Simulation summary

1. Nb2Mo3 (C2/m): MACE-MPA-0 (machine-learned potential) shear modulus (VRH average) 84.06 GPa, VRH-averaged elastic modulus E 228.4 GPa, ν (Hill average) 0.358, aggregate compressional wave velocity VP 6.338 km s⁻¹, speed of sound (shear waves, polycrystal) 2.977 km s⁻¹, Debye temperature from elastic constants 391.2 K [experiment: Nb0.4Mo0.6 (alloy, bcc, Im-3m): Debye temperature = 429.4 K (calorimetric)]
2. cubic CsO₄Cl, neutral O vacancy, 24-atom cell, from the pure elements: MACE-MPA-0 (machine-learned potential) defect formation energy 0.47 eV